Relaxed structures from a DFT study of an adlayer of OH on Al-terminated NiAl(100)

They can include metastable forms and reference structures, such as a clean host or a free molecule. Learned potentials proposed many of the starting structures, and made any amorphous part.

A slab (Al48H8Ni36O8), relaxed in rev-vdW-DF2 with the first 48 atoms held:
100
Lattice="10.3862 0 0 -3.9947 9.5872 0 0 0 25" pbc="T T F"
Al 1.997 0.4 6
Al 5.992 1.198 6
Al -0.399 1.997 6
Al 3.595 2.796 6
Al 7.59 3.595 6
Al 1.198 4.394 6
Al 5.193 5.193 6
Al -1.198 5.992 6
Al 2.796 6.791 6
Al 6.791 7.59 6
Al 0.399 8.389 6
Al 4.394 9.188 6
Ni 0 0 7.44
Ni 3.995 0.799 7.44
Ni 7.989 1.598 7.44
Ni 1.598 2.397 7.44
Ni 5.593 3.196 7.44
Ni -0.799 3.995 7.44
Ni 3.196 4.794 7.44
Ni 7.19 5.593 7.44
Ni 0.799 6.392 7.44
Ni 4.794 7.19 7.44
Ni -1.598 7.989 7.44
Ni 2.397 8.788 7.44
Al 1.997 0.4 8.881
Al 5.992 1.198 8.881
Al -0.399 1.997 8.881
Al 3.595 2.796 8.881
Al 7.59 3.595 8.881
Al 1.198 4.394 8.881
Al 5.193 5.193 8.881
Al -1.198 5.992 8.881
Al 2.796 6.791 8.881
Al 6.791 7.59 8.881
Al 0.399 8.389 8.881
Al 4.394 9.188 8.881
Ni 0 0 10.321
Ni 3.995 0.799 10.321
Ni 7.989 1.598 10.321
Ni 1.598 2.397 10.321
Ni 5.593 3.196 10.321
Ni -0.799 3.995 10.321
Ni 3.196 4.794 10.321
Ni 7.19 5.593 10.321
Ni 0.799 6.392 10.321
Ni 4.794 7.19 10.321
Ni -1.598 7.989 10.321
Ni 2.397 8.788 10.321
Al 6.04 1.195 11.747
Al 3.626 2.821 11.725
Al 7.612 3.553 11.747
Al 1.209 4.434 11.726
Al 5.183 5.155 11.725
Al -1.219 6.034 11.749
Al 2.764 6.766 11.726
Al 0.352 8.392 11.749
Al 1.965 0.388 11.789
Al -0.397 1.963 11.788
Al 6.789 7.625 11.789
Al 4.427 9.199 11.788
Ni 4.012 0.864 13.103
Ni 1.671 2.501 13.15
Ni -0.738 4.03 13.107
Ni 7.137 5.552 13.103
Ni 4.725 7.083 13.15
Ni 2.388 8.718 13.107
Ni 3.195 4.794 13.209
Ni 5.626 3.174 13.26
Ni 0.754 6.421 13.265
Ni 10.381 0.004 13.53
Ni 8.058 1.552 13.479
Ni -1.672 8.039 13.488
Al 2.063 0.544 14.605
Al 5.966 1.117 14.556
Al -0.301 2.122 14.606
Al 7.654 3.65 14.556
Al -1.279 5.937 14.563
Al 6.683 7.473 14.605
Al 0.42 8.484 14.563
Al 4.317 9.049 14.606
Al 3.614 2.814 14.716
Al 1.197 4.431 14.709
Al 5.184 5.169 14.716
Al 2.762 6.778 14.709
O 5.178 0.033 16.014
O 4.399 3.991 16.029
O 8.352 4.795 16.014
O 2.003 5.589 16.03
O 2.783 1.578 16.051
O 0.339 3.216 16.06
O 6.005 6.411 16.051
O 3.553 8.038 16.06
H 3.478 1.086 16.545
H -1.325 4.317 16.504
H 6.726 5.959 16.545
H 1.897 9.149 16.503
H 1.022 2.769 16.607
H 4.228 7.579 16.607
H 4.97 3.611 16.723
H 1.421 5.977 16.711

A slab (Al48H8Ni36O8), relaxed in rev-vdW-DF2 with the first 48 atoms held:
100
Lattice="10.3862 0 0 -3.9947 9.5872 0 0 0 25" pbc="T T F"
Al 1.997 0.4 6
Al 5.992 1.198 6
Al -0.399 1.997 6
Al 3.595 2.796 6
Al 7.59 3.595 6
Al 1.198 4.394 6
Al 5.193 5.193 6
Al -1.198 5.992 6
Al 2.796 6.791 6
Al 6.791 7.59 6
Al 0.399 8.389 6
Al 4.394 9.188 6
Ni 0 0 7.44
Ni 3.995 0.799 7.44
Ni 7.989 1.598 7.44
Ni 1.598 2.397 7.44
Ni 5.593 3.196 7.44
Ni -0.799 3.995 7.44
Ni 3.196 4.794 7.44
Ni 7.19 5.593 7.44
Ni 0.799 6.392 7.44
Ni 4.794 7.19 7.44
Ni -1.598 7.989 7.44
Ni 2.397 8.788 7.44
Al 1.997 0.4 8.881
Al 5.992 1.198 8.881
Al -0.399 1.997 8.881
Al 3.595 2.796 8.881
Al 7.59 3.595 8.881
Al 1.198 4.394 8.881
Al 5.193 5.193 8.881
Al -1.198 5.992 8.881
Al 2.796 6.791 8.881
Al 6.791 7.59 8.881
Al 0.399 8.389 8.881
Al 4.394 9.188 8.881
Ni 0 0 10.321
Ni 3.995 0.799 10.321
Ni 7.989 1.598 10.321
Ni 1.598 2.397 10.321
Ni 5.593 3.196 10.321
Ni -0.799 3.995 10.321
Ni 3.196 4.794 10.321
Ni 7.19 5.593 10.321
Ni 0.799 6.392 10.321
Ni 4.794 7.19 10.321
Ni -1.598 7.989 10.321
Ni 2.397 8.788 10.321
Al 6.04 1.198 11.745
Al 3.628 2.817 11.726
Al 7.608 3.551 11.745
Al 1.201 4.435 11.725
Al 5.186 5.155 11.726
Al 2.76 6.773 11.725
Al 1.964 0.386 11.791
Al -0.395 1.961 11.788
Al -1.212 6.038 11.753
Al 6.79 7.626 11.791
Al 0.352 8.384 11.753
Al 4.429 9.197 11.788
Ni 4.015 0.847 13.099
Ni -0.756 4.026 13.1
Ni 7.153 5.555 13.099
Ni 2.384 8.737 13.1
Ni 1.678 2.506 13.151
Ni 3.183 4.802 13.17
Ni 4.724 7.074 13.151
Ni 5.628 3.172 13.271
Ni 0.754 6.421 13.312
Ni -0.001 0.001 13.534
Ni 8.053 1.555 13.479
Ni -1.668 8.036 13.496
Al 2.068 0.546 14.609
Al 5.964 1.126 14.566
Al -0.305 2.121 14.601
Al 7.645 3.648 14.566
Al -1.276 5.932 14.58
Al 6.683 7.468 14.609
Al 0.425 8.484 14.58
Al 4.317 9.052 14.601
Al 3.635 2.809 14.704
Al 1.193 4.425 14.689
Al 5.196 5.151 14.704
Al 2.766 6.783 14.689
O 5.183 0.038 16.013
O 2.775 1.601 16.046
O 4.381 4.003 16.018
O 8.349 4.787 16.013
O 5.981 6.409 16.045
O 0.341 3.217 16.053
O 2.11 5.517 16.072
O 3.553 8.035 16.053
H -1.336 4.309 16.512
H 3.668 4.479 16.504
H 1.9 9.162 16.512
H 3.466 1.14 16.572
H 1.027 2.753 16.583
H 6.672 5.949 16.572
H 4.244 7.58 16.583
H 1.525 5.907 16.75

A slab (Al48H8Ni36O8), relaxed in rev-vdW-DF2 with the first 48 atoms held:
100
Lattice="10.3862 0 0 -3.9947 9.5872 0 0 0 25" pbc="T T F"
Al 1.997 0.4 6
Al 5.992 1.198 6
Al -0.399 1.997 6
Al 3.595 2.796 6
Al 7.59 3.595 6
Al 1.198 4.394 6
Al 5.193 5.193 6
Al -1.198 5.992 6
Al 2.796 6.791 6
Al 6.791 7.59 6
Al 0.399 8.389 6
Al 4.394 9.188 6
Ni 0 0 7.44
Ni 3.995 0.799 7.44
Ni 7.989 1.598 7.44
Ni 1.598 2.397 7.44
Ni 5.593 3.196 7.44
Ni -0.799 3.995 7.44
Ni 3.196 4.794 7.44
Ni 7.19 5.593 7.44
Ni 0.799 6.392 7.44
Ni 4.794 7.19 7.44
Ni -1.598 7.989 7.44
Ni 2.397 8.788 7.44
Al 1.997 0.4 8.881
Al 5.992 1.198 8.881
Al -0.399 1.997 8.881
Al 3.595 2.796 8.881
Al 7.59 3.595 8.881
Al 1.198 4.394 8.881
Al 5.193 5.193 8.881
Al -1.198 5.992 8.881
Al 2.796 6.791 8.881
Al 6.791 7.59 8.881
Al 0.399 8.389 8.881
Al 4.394 9.188 8.881
Ni 0 0 10.321
Ni 3.995 0.799 10.321
Ni 7.989 1.598 10.321
Ni 1.598 2.397 10.321
Ni 5.593 3.196 10.321
Ni -0.799 3.995 10.321
Ni 3.196 4.794 10.321
Ni 7.19 5.593 10.321
Ni 0.799 6.392 10.321
Ni 4.794 7.19 10.321
Ni -1.598 7.989 10.321
Ni 2.397 8.788 10.321
Al 1.954 0.43 11.732
Al 6.037 1.17 11.733
Al 3.551 2.827 11.732
Al 7.635 3.566 11.733
Al 5.149 5.224 11.732
Al -1.153 5.963 11.733
Al 6.747 7.62 11.732
Al 0.445 8.36 11.733
Al -0.401 1.996 11.823
Al 1.197 4.393 11.823
Al 2.795 6.79 11.823
Al 4.393 9.187 11.823
Ni 3.998 0.804 13.024
Ni 5.596 3.201 13.023
Ni 7.194 5.598 13.023
Ni -1.595 7.995 13.023
Ni 10.363 0.011 13.374
Ni 8.008 1.581 13.376
Ni 1.575 2.408 13.374
Ni -0.78 3.977 13.376
Ni 3.173 4.804 13.374
Ni 0.818 6.375 13.376
Ni 4.77 7.201 13.374
Ni 2.416 8.771 13.376
Al 2.073 0.343 14.536
Al 5.91 1.247 14.536
Al 3.671 2.74 14.536
Al 7.508 3.644 14.536
Al 5.269 5.136 14.536
Al -1.28 6.041 14.536
Al 6.867 7.533 14.536
Al 0.317 8.438 14.537
Al -0.396 2.001 14.801
Al 1.202 4.398 14.8
Al 2.799 6.795 14.801
Al 4.398 9.192 14.801
O 4.771 1.965 15.949
O 6.368 4.362 15.95
O -2.42 6.758 15.949
O -0.823 9.155 15.95
H 3.618 0.238 16.514
H 5.217 2.635 16.513
H 6.815 5.033 16.512
H -1.974 7.429 16.513
O -0.374 2.022 16.555
O 1.22 4.421 16.554
O 2.819 6.816 16.555
O 4.418 9.212 16.555
H 9.52 1.283 16.971
H 0.73 3.681 16.971
H 2.326 6.077 16.971
H 3.926 8.473 16.971

A slab (Al48H8Ni36O8), relaxed in rev-vdW-DF2 with the first 48 atoms held:
100
Lattice="10.3862 0 0 -3.9947 9.5872 0 0 0 25" pbc="T T F"
Al 1.997 0.4 6
Al 5.992 1.198 6
Al -0.399 1.997 6
Al 3.595 2.796 6
Al 7.59 3.595 6
Al 1.198 4.394 6
Al 5.193 5.193 6
Al -1.198 5.992 6
Al 2.796 6.791 6
Al 6.791 7.59 6
Al 0.399 8.389 6
Al 4.394 9.188 6
Ni 0 0 7.44
Ni 3.995 0.799 7.44
Ni 7.989 1.598 7.44
Ni 1.598 2.397 7.44
Ni 5.593 3.196 7.44
Ni -0.799 3.995 7.44
Ni 3.196 4.794 7.44
Ni 7.19 5.593 7.44
Ni 0.799 6.392 7.44
Ni 4.794 7.19 7.44
Ni -1.598 7.989 7.44
Ni 2.397 8.788 7.44
Al 1.997 0.4 8.881
Al 5.992 1.198 8.881
Al -0.399 1.997 8.881
Al 3.595 2.796 8.881
Al 7.59 3.595 8.881
Al 1.198 4.394 8.881
Al 5.193 5.193 8.881
Al -1.198 5.992 8.881
Al 2.796 6.791 8.881
Al 6.791 7.59 8.881
Al 0.399 8.389 8.881
Al 4.394 9.188 8.881
Ni 0 0 10.321
Ni 3.995 0.799 10.321
Ni 7.989 1.598 10.321
Ni 1.598 2.397 10.321
Ni 5.593 3.196 10.321
Ni -0.799 3.995 10.321
Ni 3.196 4.794 10.321
Ni 7.19 5.593 10.321
Ni 0.799 6.392 10.321
Ni 4.794 7.19 10.321
Ni -1.598 7.989 10.321
Ni 2.397 8.788 10.321
Al 1.953 0.43 11.729
Al 6.037 1.169 11.729
Al 3.551 2.827 11.729
Al 7.635 3.567 11.729
Al 5.149 5.223 11.729
Al -1.154 5.963 11.729
Al 6.747 7.62 11.729
Al 0.445 8.36 11.729
Al -0.4 1.996 11.833
Al 1.197 4.393 11.833
Al 2.795 6.79 11.833
Al 4.393 9.186 11.833
Ni 3.998 0.803 13.027
Ni 5.595 3.201 13.027
Ni 7.194 5.597 13.027
Ni -1.595 7.995 13.027
Ni 10.351 0.019 13.382
Ni 8.013 1.578 13.373
Ni 1.571 2.411 13.373
Ni -0.768 3.97 13.382
Ni 3.161 4.813 13.381
Ni 0.822 6.371 13.373
Ni 4.766 7.204 13.373
Ni 2.428 8.764 13.381
Al 2.081 0.335 14.523
Al 5.9 1.251 14.523
Al 3.679 2.735 14.521
Al 7.502 3.649 14.521
Al 5.277 5.129 14.523
Al -1.29 6.044 14.523
Al 6.875 7.529 14.521
Al 0.311 8.443 14.521
Al -0.4 1.996 14.925
Al 1.197 4.394 14.925
Al 2.796 6.79 14.924
Al 4.393 9.187 14.925
O 4.776 1.979 15.976
O 6.381 4.37 15.976
O -2.414 6.772 15.976
O -0.809 9.164 15.976
O 9.236 0.766 16.217
O 0.35 3.228 16.217
O 2.046 5.559 16.217
O 3.546 8.021 16.217
H 3.662 0.285 16.466
H 5.246 2.691 16.466
H 6.857 5.079 16.466
H -1.944 7.485 16.466
H 8.652 1.156 16.897
H 0.934 2.84 16.898
H 1.463 5.949 16.897
H 4.13 7.632 16.897

A slab (Al48H10Ni36O10), relaxed in rev-vdW-DF2 with the first 48 atoms held:
104
Lattice="10.3862 0 0 -3.9947 9.5872 0 0 0 25" pbc="T T F"
Al 1.997 0.4 6
Al 5.992 1.198 6
Al -0.399 1.997 6
Al 3.595 2.796 6
Al 7.59 3.595 6
Al 1.198 4.394 6
Al 5.193 5.193 6
Al -1.198 5.992 6
Al 2.796 6.791 6
Al 6.791 7.59 6
Al 0.399 8.389 6
Al 4.394 9.188 6
Ni 0 0 7.44
Ni 3.995 0.799 7.44
Ni 7.989 1.598 7.44
Ni 1.598 2.397 7.44
Ni 5.593 3.196 7.44
Ni -0.799 3.995 7.44
Ni 3.196 4.794 7.44
Ni 7.19 5.593 7.44
Ni 0.799 6.392 7.44
Ni 4.794 7.19 7.44
Ni -1.598 7.989 7.44
Ni 2.397 8.788 7.44
Al 1.997 0.4 8.881
Al 5.992 1.198 8.881
Al -0.399 1.997 8.881
Al 3.595 2.796 8.881
Al 7.59 3.595 8.881
Al 1.198 4.394 8.881
Al 5.193 5.193 8.881
Al -1.198 5.992 8.881
Al 2.796 6.791 8.881
Al 6.791 7.59 8.881
Al 0.399 8.389 8.881
Al 4.394 9.188 8.881
Ni 0 0 10.321
Ni 3.995 0.799 10.321
Ni 7.989 1.598 10.321
Ni 1.598 2.397 10.321
Ni 5.593 3.196 10.321
Ni -0.799 3.995 10.321
Ni 3.196 4.794 10.321
Ni 7.19 5.593 10.321
Ni 0.799 6.392 10.321
Ni 4.794 7.19 10.321
Ni -1.598 7.989 10.321
Ni 2.397 8.788 10.321
Al 2.004 0.407 11.72
Al -0.396 2.011 11.737
Al 3.595 2.781 11.722
Al 1.187 4.386 11.736
Al 5.199 5.201 11.72
Al 2.799 6.805 11.737
Al 6.791 7.575 11.722
Al 4.382 9.18 11.736
Al 5.979 1.184 11.763
Al 7.605 3.607 11.766
Al -1.212 5.978 11.763
Al 0.415 8.4 11.766
Ni 7.974 1.599 13.099
Ni 3.22 4.77 13.095
Ni 0.784 6.393 13.099
Ni -3.97 9.564 13.095
Ni 3.962 0.801 13.17
Ni 5.604 3.191 13.207
Ni 7.158 5.594 13.171
Ni -1.586 7.984 13.207
Ni 1.603 2.398 13.258
Ni -0.796 4.011 13.333
Ni 4.798 7.192 13.258
Ni 2.399 8.805 13.333
Al -0.428 1.953 14.539
Al 2.768 6.746 14.539
Al 1.948 0.383 14.567
Al 3.593 2.786 14.568
Al 1.281 4.453 14.569
Al 5.144 5.177 14.567
Al 6.788 7.579 14.568
Al 4.476 9.247 14.568
Al 6.027 1.256 14.755
Al 7.595 3.69 14.785
Al -1.164 6.049 14.755
Al 0.405 8.483 14.785
O 5.124 0.162 16.021
O 9.244 0.831 15.956
O 6.904 2.413 15.99
O 8.32 4.956 16.021
O 2.054 5.625 15.956
O -0.286 7.207 15.99
O 1.688 0.409 16.342
O 3.627 2.599 16.35
O 4.884 5.202 16.342
O 6.823 7.393 16.349
H 10.017 0.469 16.456
H 4.495 0.732 16.526
H 2.827 5.263 16.457
H 7.69 5.527 16.525
H 7.57 1.975 16.562
H 0.38 6.769 16.562
H 2.149 1.151 16.784
H 4.183 3.271 16.796
H 5.345 5.944 16.784
H -3.007 8.065 16.795

A slab (Al48H10Ni36O10), relaxed in rev-vdW-DF2 with the first 48 atoms held:
104
Lattice="10.3862 0 0 -3.9947 9.5872 0 0 0 25" pbc="T T F"
Al 1.997 0.4 6
Al 5.992 1.198 6
Al -0.399 1.997 6
Al 3.595 2.796 6
Al 7.59 3.595 6
Al 1.198 4.394 6
Al 5.193 5.193 6
Al -1.198 5.992 6
Al 2.796 6.791 6
Al 6.791 7.59 6
Al 0.399 8.389 6
Al 4.394 9.188 6
Ni 0 0 7.44
Ni 3.995 0.799 7.44
Ni 7.989 1.598 7.44
Ni 1.598 2.397 7.44
Ni 5.593 3.196 7.44
Ni -0.799 3.995 7.44
Ni 3.196 4.794 7.44
Ni 7.19 5.593 7.44
Ni 0.799 6.392 7.44
Ni 4.794 7.19 7.44
Ni -1.598 7.989 7.44
Ni 2.397 8.788 7.44
Al 1.997 0.4 8.881
Al 5.992 1.198 8.881
Al -0.399 1.997 8.881
Al 3.595 2.796 8.881
Al 7.59 3.595 8.881
Al 1.198 4.394 8.881
Al 5.193 5.193 8.881
Al -1.198 5.992 8.881
Al 2.796 6.791 8.881
Al 6.791 7.59 8.881
Al 0.399 8.389 8.881
Al 4.394 9.188 8.881
Ni 0 0 10.321
Ni 3.995 0.799 10.321
Ni 7.989 1.598 10.321
Ni 1.598 2.397 10.321
Ni 5.593 3.196 10.321
Ni -0.799 3.995 10.321
Ni 3.196 4.794 10.321
Ni 7.19 5.593 10.321
Ni 0.799 6.392 10.321
Ni 4.794 7.19 10.321
Ni -1.598 7.989 10.321
Ni 2.397 8.788 10.321
Al 2.032 0.374 11.727
Al 5.996 1.2 11.726
Al -0.406 2.003 11.729
Al 7.565 3.611 11.704
Al 1.191 4.384 11.741
Al -1.195 5.989 11.722
Al 0.432 8.368 11.748
Al 4.4 9.199 11.743
Al 3.593 2.792 11.753
Al 5.152 5.222 11.792
Al 2.802 6.788 11.775
Al 6.79 7.595 11.757
Ni 0.063 0.044 13.126
Ni 1.588 2.317 13.131
Ni 4.03 0.777 13.168
Ni 7.985 1.662 13.163
Ni 5.58 3.224 13.162
Ni -0.855 3.985 13.157
Ni 7.176 5.598 13.153
Ni -1.566 7.959 13.167
Ni 3.135 4.699 13.271
Ni 0.77 6.352 13.26
Ni 4.848 7.276 13.271
Ni 2.428 8.846 13.267
Al 2.799 6.787 14.52
Al 6.015 1.24 14.578
Al 7.573 3.629 14.555
Al 1.121 4.318 14.559
Al -1.198 5.986 14.579
Al 0.445 8.383 14.606
Al 4.437 9.282 14.562
Al 1.992 0.304 14.679
Al -0.441 2.023 14.707
Al 3.57 2.713 14.727
Al 5.077 5.146 14.807
Al 6.765 7.482 14.751
O 9.192 0.739 15.96
O 2.708 1.513 15.975
O 0.453 3.219 15.958
O 4.371 3.848 16.011
O 6.01 6.256 16.01
O -2.868 8.724 15.978
O 7.491 3.795 16.331
O 5.852 1.43 16.35
O -1.316 6.198 16.351
O 0.207 8.637 16.367
H 9.866 0.257 16.49
H 1.142 2.769 16.496
H 5.019 3.332 16.545
H 6.65 5.721 16.535
H 3.329 1.016 16.557
H -2.24 8.254 16.573
H 5.576 0.603 16.795
H 7.251 2.962 16.785
H -1.537 5.361 16.81
H -0.045 7.802 16.814

A slab (Al48H10Ni36O10), relaxed in rev-vdW-DF2 with the first 48 atoms held:
104
Lattice="10.3862 0 0 -3.9947 9.5872 0 0 0 25" pbc="T T F"
Al 1.997 0.4 6
Al 5.992 1.198 6
Al -0.399 1.997 6
Al 3.595 2.796 6
Al 7.59 3.595 6
Al 1.198 4.394 6
Al 5.193 5.193 6
Al -1.198 5.992 6
Al 2.796 6.791 6
Al 6.791 7.59 6
Al 0.399 8.389 6
Al 4.394 9.188 6
Ni 0 0 7.44
Ni 3.995 0.799 7.44
Ni 7.989 1.598 7.44
Ni 1.598 2.397 7.44
Ni 5.593 3.196 7.44
Ni -0.799 3.995 7.44
Ni 3.196 4.794 7.44
Ni 7.19 5.593 7.44
Ni 0.799 6.392 7.44
Ni 4.794 7.19 7.44
Ni -1.598 7.989 7.44
Ni 2.397 8.788 7.44
Al 1.997 0.4 8.881
Al 5.992 1.198 8.881
Al -0.399 1.997 8.881
Al 3.595 2.796 8.881
Al 7.59 3.595 8.881
Al 1.198 4.394 8.881
Al 5.193 5.193 8.881
Al -1.198 5.992 8.881
Al 2.796 6.791 8.881
Al 6.791 7.59 8.881
Al 0.399 8.389 8.881
Al 4.394 9.188 8.881
Ni 0 0 10.321
Ni 3.995 0.799 10.321
Ni 7.989 1.598 10.321
Ni 1.598 2.397 10.321
Ni 5.593 3.196 10.321
Ni -0.799 3.995 10.321
Ni 3.196 4.794 10.321
Ni 7.19 5.593 10.321
Ni 0.799 6.392 10.321
Ni 4.794 7.19 10.321
Ni -1.598 7.989 10.321
Ni 2.397 8.788 10.321
Al 6.007 1.185 11.709
Al 3.594 2.804 11.729
Al 7.609 3.586 11.699
Al 5.193 5.172 11.727
Al -1.194 6.008 11.743
Al 0.385 8.384 11.75
Al 1.985 0.406 11.759
Al -0.388 1.994 11.781
Al 1.203 4.429 11.752
Al 2.768 6.789 11.761
Al 6.778 7.614 11.752
Al 4.412 9.156 11.777
Ni 4.034 0.823 13.135
Ni 7.988 1.544 13.139
Ni 5.578 3.163 13.142
Ni 7.187 5.604 13.104
Ni 1.627 2.482 13.15
Ni -0.74 4.027 13.215
Ni 3.224 4.792 13.197
Ni 4.744 7.08 13.156
Ni 2.4 8.784 13.229
Ni 0.775 6.413 13.26
Ni -1.617 7.99 13.286
Ni 10.357 0.052 13.358
Al 7.604 3.601 14.38
Al 2.008 0.465 14.54
Al 6.728 7.553 14.542
Al 6.019 1.228 14.559
Al -1.243 5.986 14.626
Al 0.385 8.433 14.608
Al 3.601 2.743 14.694
Al 1.175 4.386 14.748
Al 5.295 5.129 14.738
Al -0.522 2.017 14.819
Al 2.762 6.788 14.757
Al 4.372 9.177 14.768
O 2.731 1.486 15.978
O 0.417 3.152 16.03
O 4.422 3.916 16.013
O 2.045 5.527 16.011
O 6.104 6.45 15.994
O 3.656 7.917 16.002
O 8.973 0.863 16.063
O 6.054 1.41 16.348
O -1.48 6.073 16.41
O 0.24 8.74 16.374
H 3.34 0.866 16.463
H 5.04 3.361 16.548
H 6.915 6.142 16.479
H 8.196 1.229 16.55
H 1.089 2.662 16.555
H 2.724 5.073 16.557
H 4.344 7.495 16.561
H 5.67 0.629 16.802
H -1.08 5.353 16.927
H -0.186 8.001 16.852

A slab (Al48H10Ni36O10), relaxed in rev-vdW-DF2 with the first 48 atoms held:
104
Lattice="10.3862 0 0 -3.9947 9.5872 0 0 0 25" pbc="T T F"
Al 1.997 0.4 6
Al 5.992 1.198 6
Al -0.399 1.997 6
Al 3.595 2.796 6
Al 7.59 3.595 6
Al 1.198 4.394 6
Al 5.193 5.193 6
Al -1.198 5.992 6
Al 2.796 6.791 6
Al 6.791 7.59 6
Al 0.399 8.389 6
Al 4.394 9.188 6
Ni 0 0 7.44
Ni 3.995 0.799 7.44
Ni 7.989 1.598 7.44
Ni 1.598 2.397 7.44
Ni 5.593 3.196 7.44
Ni -0.799 3.995 7.44
Ni 3.196 4.794 7.44
Ni 7.19 5.593 7.44
Ni 0.799 6.392 7.44
Ni 4.794 7.19 7.44
Ni -1.598 7.989 7.44
Ni 2.397 8.788 7.44
Al 1.997 0.4 8.881
Al 5.992 1.198 8.881
Al -0.399 1.997 8.881
Al 3.595 2.796 8.881
Al 7.59 3.595 8.881
Al 1.198 4.394 8.881
Al 5.193 5.193 8.881
Al -1.198 5.992 8.881
Al 2.796 6.791 8.881
Al 6.791 7.59 8.881
Al 0.399 8.389 8.881
Al 4.394 9.188 8.881
Ni 0 0 10.321
Ni 3.995 0.799 10.321
Ni 7.989 1.598 10.321
Ni 1.598 2.397 10.321
Ni 5.593 3.196 10.321
Ni -0.799 3.995 10.321
Ni 3.196 4.794 10.321
Ni 7.19 5.593 10.321
Ni 0.799 6.392 10.321
Ni 4.794 7.19 10.321
Ni -1.598 7.989 10.321
Ni 2.397 8.788 10.321
Al 2.027 0.373 11.733
Al 5.988 1.199 11.72
Al -0.402 2.003 11.728
Al 7.562 3.622 11.702
Al 1.188 4.383 11.742
Al -1.193 5.986 11.724
Al 0.435 8.367 11.746
Al 4.405 9.198 11.737
Al 3.594 2.789 11.752
Al 5.153 5.218 11.791
Al 2.801 6.782 11.772
Al 6.794 7.606 11.761
Ni 7.971 1.668 13.117
Ni 1.599 2.323 13.13
Ni 0.053 0.061 13.167
Ni 4.018 0.768 13.182
Ni 5.577 3.223 13.167
Ni -0.856 3.97 13.168
Ni 7.176 5.626 13.158
Ni -1.546 7.96 13.155
Ni 2.446 8.845 13.246
Ni 3.128 4.685 13.277
Ni 0.77 6.345 13.267
Ni 4.848 7.258 13.258
Al 7.563 3.646 14.539
Al 2.8 6.783 14.514
Al 4.444 9.26 14.548
Al 6.019 1.235 14.554
Al 1.114 4.302 14.568
Al -1.199 5.984 14.579
Al 0.465 8.384 14.603
Al 1.965 0.286 14.708
Al -0.459 2.002 14.721
Al 3.562 2.694 14.73
Al 5.064 5.135 14.801
Al 6.731 7.48 14.779
O 9.053 0.778 15.956
O 2.715 1.49 15.987
O 0.44 3.19 15.963
O 4.353 3.836 16.02
O 5.984 6.236 16.02
O -2.791 8.647 15.955
O 7.49 3.787 16.325
O 6.113 1.335 16.356
O -1.292 6.203 16.353
O 0.278 8.685 16.369
H 8.315 1.126 16.505
H 1.114 2.731 16.512
H 6.633 5.703 16.536
H -2.164 8.14 16.52
H 3.317 0.955 16.558
H 4.995 3.375 16.6
H 5.69 0.554 16.775
H 7.113 2.998 16.765
H -1.519 5.377 16.826
H 0.048 7.87 16.858

A slab (Al48H12Ni36O12), relaxed in rev-vdW-DF2 with the first 48 atoms held:
108
Lattice="10.3862 0 0 -3.9947 9.5872 0 0 0 25" pbc="T T F"
Al 1.997 0.4 6
Al 5.992 1.198 6
Al -0.399 1.997 6
Al 3.595 2.796 6
Al 7.59 3.595 6
Al 1.198 4.394 6
Al 5.193 5.193 6
Al -1.198 5.992 6
Al 2.796 6.791 6
Al 6.791 7.59 6
Al 0.399 8.389 6
Al 4.394 9.188 6
Ni 0 0 7.44
Ni 3.995 0.799 7.44
Ni 7.989 1.598 7.44
Ni 1.598 2.397 7.44
Ni 5.593 3.196 7.44
Ni -0.799 3.995 7.44
Ni 3.196 4.794 7.44
Ni 7.19 5.593 7.44
Ni 0.799 6.392 7.44
Ni 4.794 7.19 7.44
Ni -1.598 7.989 7.44
Ni 2.397 8.788 7.44
Al 1.997 0.4 8.881
Al 5.992 1.198 8.881
Al -0.399 1.997 8.881
Al 3.595 2.796 8.881
Al 7.59 3.595 8.881
Al 1.198 4.394 8.881
Al 5.193 5.193 8.881
Al -1.198 5.992 8.881
Al 2.796 6.791 8.881
Al 6.791 7.59 8.881
Al 0.399 8.389 8.881
Al 4.394 9.188 8.881
Ni 0 0 10.321
Ni 3.995 0.799 10.321
Ni 7.989 1.598 10.321
Ni 1.598 2.397 10.321
Ni 5.593 3.196 10.321
Ni -0.799 3.995 10.321
Ni 3.196 4.794 10.321
Ni 7.19 5.593 10.321
Ni 0.799 6.392 10.321
Ni 4.794 7.19 10.321
Ni -1.598 7.989 10.321
Ni 2.397 8.788 10.321
Al 1.998 0.402 11.75
Al 5.991 1.196 11.714
Al -0.399 2 11.75
Al 3.594 2.794 11.714
Al 7.591 3.597 11.75
Al 1.197 4.391 11.714
Al 5.194 5.195 11.75
Al -1.199 5.989 11.714
Al 2.797 6.793 11.75
Al 6.79 7.587 11.714
Al 0.4 8.391 11.75
Al 4.393 9.185 11.714
Ni 7.986 1.593 13.136
Ni 5.59 3.19 13.136
Ni 3.193 4.788 13.136
Ni 0.796 6.386 13.136
Ni -1.601 7.984 13.136
Ni 6.389 9.582 13.136
Ni 3.993 0.804 13.177
Ni 1.596 2.402 13.177
Ni -0.801 4 13.177
Ni 7.188 5.597 13.177
Ni 4.792 7.195 13.177
Ni 2.395 8.793 13.177
Al 5.982 1.205 14.543
Al 3.585 2.803 14.543
Al 1.188 4.401 14.543
Al -1.208 5.999 14.543
Al 6.781 7.596 14.543
Al 4.384 9.194 14.543
Al 2.068 0.366 14.739
Al -0.329 1.964 14.739
Al 7.661 3.562 14.738
Al 5.264 5.16 14.738
Al 2.868 6.758 14.738
Al 0.471 8.356 14.739
O 0.849 1.115 15.957
O 8.839 2.714 15.957
O 6.442 4.311 15.956
O 4.046 5.909 15.956
O 1.649 7.506 15.957
O -0.748 9.105 15.957
O 6.048 1.417 16.312
O 3.651 3.015 16.312
O 1.254 4.612 16.312
O -1.143 6.21 16.312
O 6.847 7.807 16.312
O 4.45 9.406 16.312
H 0.454 0.436 16.547
H 8.444 2.035 16.547
H 6.047 3.631 16.546
H 3.652 5.229 16.546
H 1.253 6.826 16.546
H -1.143 8.425 16.547
H 6.576 0.722 16.757
H 4.176 2.321 16.758
H 1.782 3.918 16.757
H -0.617 5.515 16.758
H 7.375 7.113 16.756
H 4.976 8.711 16.757
